DFT results

Q: What does r²SCAN give for HfZr₃P₄ [P3m1]?
A: The volume per atom is 18.5 Å³ per atom.